Computed values

1. Tm$_2$DyNa$_3$S$_6$ [C2/m]: r2SCAN electron density of states mass 1.4 m_e, effective density of conduction states at 300 K 4.1e+19 per cm³, distance to the next conduction band 0.51 eV, hole mass 0.94 m_e, hole density of states mass 1.9 m_e, effective density of valence states at 300 K 6.5e+19 per cm³
2. CrPdGeO$_6$ [P4$_2$nm]: r2SCAN electron density of states mass 16 m_e, effective density of conduction states at 300 K 1.6e+21 per cm³, distance to the next conduction band of its spin 0.00 eV, hole mass 11 m_e, hole density of states mass 18 m_e, effective density of valence states at 300 K 1.9e+21 per cm³
3. PbCa$_3$Cl$_8$ [R$\bar{3}$m]: r²SCAN+rVV10 electron density of states mass 2.8 m_e, effective density of conduction states at 300 K 1.2e+20 per cm³, distance to the next conduction band 0.56 eV, hole mass 2.2 m_e, hole density of states mass 7.0 m_e, effective density of valence states at 300 K 4.7e+20 per cm³
4. K$_2$SeO$_4$ [Fddd]: r2SCAN electron density of states mass 0.58 m_e, effective density of conduction states at 300 K 1.1e+19 per cm³, distance to the next conduction band 1.34 eV, hole mass 9.8 m_e, hole density of states mass 14 m_e, effective density of valence states at 300 K 1.3e+21 per cm³
5. TiCuKS$_3$ [P2$_1$/m]: r2SCAN electron density of states mass 2.0 m_e, effective density of conduction states at 300 K 7.1e+19 per cm³, distance to the next conduction band 0.06 eV, hole mass 1.0 m_e, hole density of states mass 2.2 m_e, effective density of valence states at 300 K 8.4e+19 per cm³
6. BaBF$_5$ [Amm2]: r2SCAN electron density of states mass 0.57 m_e, effective density of conduction states at 300 K 1.1e+19 per cm³, distance to the next conduction band 1.13 eV, hole mass 9.0 m_e, hole density of states mass 22 m_e, effective density of valence states at 300 K 2.6e+21 per cm³
7. RbNaNpCl5 [C2/c]: r²SCAN+rVV10 electron density of states mass 18 m_e, effective density of conduction states at 300 K 1.9e+21 per cm³, distance to the next conduction band of its spin 0.00 eV, distance to the conduction bottom of the other spin 0.77 eV, hole mass 12 m_e, hole density of states mass 6.3 m_e
8. NbNa$_2$F$_7$ [C2/c]: r2SCAN electron density of states mass 28 m_e, effective density of conduction states at 300 K 3.7e+21 per cm³, distance to the next conduction band 0.00 eV, hole mass 21 m_e, hole density of states mass 19 m_e, effective density of valence states at 300 K 2e+21 per cm³
9. Au$_2$Cs$_6$HCl$_3$ [C2/m]: r²SCAN+rVV10 electron density of states mass 0.50 m_e, effective density of conduction states at 300 K 8.8e+18 per cm³, distance to the next conduction band 0.43 eV, hole mass 42 m_e, hole density of states mass 14 m_e, effective density of valence states at 300 K 1.2e+21 per cm³
10. PaHBr$_6$ [P$\bar{1}$]: r²SCAN+rVV10 electron density of states mass 35 m_e, effective density of conduction states at 300 K 5.3e+21 per cm³, distance to the next conduction band 0.12 eV, hole mass 3.5 m_e, hole density of states mass 7.8 m_e, effective density of valence states at 300 K 5.4e+20 per cm³
11. InHoTl$_2$I$_6$ [R3]: r²SCAN+rVV10 electron density of states mass 3.7 m_e, effective density of conduction states at 300 K 1.8e+20 per cm³, distance to the next conduction band 0.10 eV, hole mass 0.88 m_e, hole density of states mass 0.90 m_e, effective density of valence states at 300 K 2.2e+19 per cm³
12. MgV$_4$O$_{20}$P$_4$ [P$\bar{1}$]: r²SCAN+U electron density of states mass 4.1 m_e, effective density of conduction states at 300 K 2.1e+20 per cm³, distance to the next conduction band of its spin 0.01 eV, distance to the conduction bottom of the other spin 0.15 eV, hole mass 21 m_e, hole density of states mass 12 m_e
13. NaK$_5$Br$_6$ [C2/m]: r²SCAN+rVV10 electron density of states mass 0.38 m_e, effective density of conduction states at 300 K 5.8e+18 per cm³, distance to the next conduction band 1.89 eV, hole mass 3.1 m_e, hole density of states mass 4.7 m_e, effective density of valence states at 300 K 2.5e+20 per cm³
14. PuY$_3$Cs$_3$O$_8$ [R$\bar{3}$m]: r2SCAN electron density of states mass 2.3 m_e, effective density of conduction states at 300 K 8.9e+19 per cm³, distance to the next conduction band of its spin 0.11 eV, distance to the conduction bottom of the other spin 0.42 eV, hole mass 8.0 m_e, hole density of states mass 5.5 m_e
15. La2Cu2O5 [C2/c]: r2SCAN electron density of states mass 8.6 m_e, effective density of conduction states at 300 K 6.3e+20 per cm³, distance to the next conduction band of its spin 0.00 eV, hole mass 3.8 m_e, hole density of states mass 4.9 m_e, effective density of valence states at 300 K 2.7e+20 per cm³
16. MnAgTlCl$_4$ [P2$_1$/m]: r²SCAN+U+rVV10 electron density of states mass 0.55 m_e, effective density of conduction states at 300 K 1e+19 per cm³, distance to the next conduction band of its spin 0.41 eV, hole mass 3.1 m_e, hole density of states mass 4.0 m_e, effective density of valence states at 300 K 2e+20 per cm³
17. Al2S2BrCl [Cm]: r²SCAN+rVV10 electron density of states mass 2.1 m_e, effective density of conduction states at 300 K 7.5e+19 per cm³, distance to the next conduction band 0.60 eV, hole mass 1.5 m_e, hole density of states mass 4.4 m_e, effective density of valence states at 300 K 2.3e+20 per cm³
18. GaAuAg$_2$F$_6$ [C2/m]: r2SCAN electron density of states mass 1.1 m_e, effective density of conduction states at 300 K 3e+19 per cm³, distance to the next conduction band 3.57 eV, hole mass 3.6 m_e, hole density of states mass 6.7 m_e, effective density of valence states at 300 K 4.3e+20 per cm³
19. LTT NiLa$_2$O$_4$: r²SCAN+U electron density of states mass 0.86 m_e, effective density of conduction states at 300 K 2e+19 per cm³, distance to the next conduction band of its spin 0.21 eV, hole mass 1.1 m_e, hole density of states mass 4.0 m_e, effective density of valence states at 300 K 2e+20 per cm³
20. Gd$_2$H$_4$S [R$\bar{3}$m]: r2SCAN electron density of states mass 3.7 m_e, effective density of conduction states at 300 K 1.8e+20 per cm³, distance to the next conduction band of its spin 0.18 eV, hole mass 0.28 m_e, hole density of states mass 0.59 m_e, effective density of valence states at 300 K 1.1e+19 per cm³
21. NiAsO4 [I41md]: r²SCAN+U electron density of states mass 4.5 m_e, effective density of conduction states at 300 K 2.4e+20 per cm³, distance to the next conduction band of its spin 0.00 eV, distance to the conduction bottom of the other spin 1.28 eV, hole mass 3.3 m_e, hole density of states mass 3.0 m_e
22. Na2CuBe2O4 [C2/m]: r2SCAN electron density of states mass 18 m_e, effective density of conduction states at 300 K 2e+21 per cm³, distance to the next conduction band of its spin 0.01 eV, hole mass 15 m_e, hole density of states mass 15 m_e, effective density of valence states at 300 K 1.4e+21 per cm³
23. Pb$_2$Cs$_3$F$_7$ [I4/mmm]: r2SCAN electron density of states mass 0.95 m_e, effective density of conduction states at 300 K 2.3e+19 per cm³, distance to the next conduction band 0.00 eV, hole mass 0.62 m_e, hole density of states mass 1.3 m_e, effective density of valence states at 300 K 3.5e+19 per cm³
24. RuGdSr$_2$O$_6$ [I4/m]: r2SCAN electron density of states mass 1.7 m_e, effective density of conduction states at 300 K 5.4e+19 per cm³, distance to the next conduction band of its spin 0.41 eV, hole mass 4.5 m_e, hole density of states mass 8.1 m_e, effective density of valence states at 300 K 5.8e+20 per cm³
25. C$_{12}$H$_6$F$_6$N$_2$O [C2/c]: r²SCAN+rVV10 electron density of states mass 9.8 m_e, effective density of conduction states at 300 K 7.7e+20 per cm³, distance to the next conduction band 0.00 eV, hole mass 6.7 m_e, hole density of states mass 6.5 m_e, effective density of valence states at 300 K 4.1e+20 per cm³
26. AlCdAgF$_6$ [P$\bar{3}$1c]: r2SCAN electron density of states mass 0.54 m_e, effective density of conduction states at 300 K 9.8e+18 per cm³, distance to the next conduction band 1.39 eV, hole mass 7.6 m_e, hole density of states mass 26 m_e, effective density of valence states at 300 K 3.3e+21 per cm³
27. (C$_4$H$_{10}$O$_2$N)Cl·H$_2$O [P1]: r²SCAN+rVV10 electron density of states mass 12 m_e, effective density of conduction states at 300 K 1e+21 per cm³, distance to the next conduction band 0.74 eV, hole mass 18 m_e, hole density of states mass 22 m_e, effective density of valence states at 300 K 2.5e+21 per cm³
28. Rh$_2$CoGeO$_6$ [R3]: r²SCAN+U electron density of states mass 3.3 m_e, effective density of conduction states at 300 K 1.5e+20 per cm³, distance to the next conduction band of its spin 0.53 eV, distance to the conduction bottom of the other spin 0.00 eV, hole mass 5.6 m_e, hole density of states mass 10 m_e
29. Pb4Ti3TeO13 [R3m]: r2SCAN electron density of states mass 0.35 m_e, effective density of conduction states at 300 K 5.1e+18 per cm³, distance to the next conduction band 1.23 eV, hole mass 1.6 m_e, hole density of states mass 4.6 m_e, effective density of valence states at 300 K 2.5e+20 per cm³
30. Bi$_2$Y$_2$O$_7$ [Cm]: r2SCAN electron density of states mass 3.6 m_e, effective density of conduction states at 300 K 1.7e+20 per cm³, distance to the next conduction band 1.93 eV, hole mass 3.3 m_e, hole density of states mass 5.0 m_e, effective density of valence states at 300 K 2.8e+20 per cm³
31. C$_{12}$H$_{13}$ClO$_4$ [P$\bar{1}$]: r²SCAN+rVV10 electron density of states mass 18 m_e, effective density of conduction states at 300 K 1.9e+21 per cm³, distance to the next conduction band 0.04 eV, hole mass 22 m_e, hole density of states mass 13 m_e, effective density of valence states at 300 K 1.1e+21 per cm³
32. GdNaAs$_2$O$_7$ [C2]: r2SCAN electron density of states mass 0.35 m_e, effective density of conduction states at 300 K 5.1e+18 per cm³, distance to the next conduction band of its spin 0.88 eV, distance to the conduction bottom of the other spin 0.05 eV, hole mass 5.4 m_e, hole density of states mass 4.0 m_e